Computed values

When (Cl_S–V_S) pair, both in one S plane, in free-standing trigonal-prismatic (2H) monolayer MoS$_2$ is calculated with rev-vdW-DF2, the thermodynamically stable charge state with the Fermi level at mid-gap is 0.00 e. When h-BN (monolayer, free-standing), defect: Re_B is calculated with HSE06, the thermodynamically stable charge state with the Fermi level at mid-gap is 0.00 e, the largest stable q (signed) is 1 e and the minimum stable charge state is -1 e. We ran rev-vdW-DF2 on a single Fe atom adsorbed on a suspended 2H-WSe$_2$ monolayer and found that its thermodynamically stable charge state with the Fermi level at mid-gap is 0.00 e. We ran dielectric-dependent range-separated hybrid r2SCAN on Bi_Te in free-standing monolayer 2H-MoTe$_2$ and found that its thermodynamically stable charge state with the Fermi level at mid-gap is -1 e, its largest stable q (signed) is 1 e and its minimum stable charge state is -1 e. When C substituting for Cl in an isolated β-ZrNCl monolayer is calculated with r2SCAN+rVV10 (remark: a further charge may be stable), the thermodynamically stable charge state with the Fermi level at mid-gap is 1 e. We ran r2SCAN+rVV10 on one Ti adatom on the Se-terminated face of free-standing Janus MoSSe monolayer (2H phase) and found that its thermodynamically stable charge state with the Fermi level at mid-gap is 1 e. We ran rev-vdW-DF2 on potassium adatom on free-standing single-layer 1T-ZrS$_2$ and found that its thermodynamically stable charge state with the Fermi level at mid-gap is 1 e. When Cl on S's site in free-standing monolayer 2H-WS2 is calculated with r2SCAN+rVV10, the thermodynamically stable charge state with the Fermi level at mid-gap is 1 e.